First-principles data

Task: estimate the HSE06 result for a (11-20)-oriented slab of PtAg3 (slab thickness ca. 8 Å, Miller indices {110} in the underlying cubic lattice, Mg substitution at the outermost Ag positions) (remark: doubtful).
Answer: density of states within about 0.2 eV of the Fermi level 0.320 states/eV per atom

Q: What does PBEsol give for the (100) surface of TaCo2Al5 in I4/mmm (5.8 Å film)?
A: The density of states within about 0.2 eV of the Fermi level is 0.683 states/eV per atom and the largest spin moment on one atom is 0.559 μB.

Q: What does r²SCAN give for a neutral Sr vacancy in SrCa2Pd2 in P4/mbm (30-atom cell, from the pure elements)?
A: The defect formation energy is 1.30 eV.

Task: estimate the r²SCAN result for Ru2Rh(10-11) in P-3m1 (slab thickness = 9.2 Å).
Answer: density of states within about 0.2 eV of the Fermi level 1.341 states/eV per atom